compound	space group	case	method	remark	result
interstitially incorporated H close to where the HfO2/SiO2 stack meets a strained Si0.75Ge0.25(001) layer pseudomorphic to Si	-	1.6 Å into the amorphous SiO2 from interface 1, the upper (001) face of Si0.75Ge0.25 against SiO2, bonded to 1 O at charge +1, bonded to 1 Si at charge -1	hybrid DFT (HSE06)	one site in one model; one charge is only metastable; a lower state of another sort isn't counted; this method missed its lab check; includes rebonding	mass-weighted displacement ΔQ between charge states 0 and -1 17.8 amu^½ Å
β-Si3N4	P63/m	B on Si's site next to interstitial H, net spin 0 μB at charge 0 and 1 μB at charge -1, in a metastable form at charge 0	DD-r2SCAN	one charge is never the lowest (negative U)	mass-weighted displacement ΔQ between charge states 0 and -1 1.92 amu^½ Å; largest atom displacement on changing charge state, 0/-1 1.16 Å
cubic gallium phosphide	-	O substituting for P neighboring Zn substituting for Ga, N↑ − N↓ equivalent to 0 μB at q = 0 and 1 μB at q = -1	DD-r2SCAN	one charge is never the lowest (negative U)	mass-weighted displacement ΔQ between charge states 0 and -1 7.29 amu^½ Å; largest atom displacement on changing charge state, 0/-1 0.74 Å
O vacancy near the interface of SiO2 on 4H-SiC, polar (0001)/(000-1) faces	-	SiO2/4H-SiC interface #2 (C-face, (000-1)), 5.3 Å on the amorphous SiO2 side, bonded to 2 Si	hybrid DFT (HSE06)	one site in one model; this method missed its lab check; includes rebonding	mass-weighted displacement ΔQ between charge states +2 and 0 15.6 amu^½ Å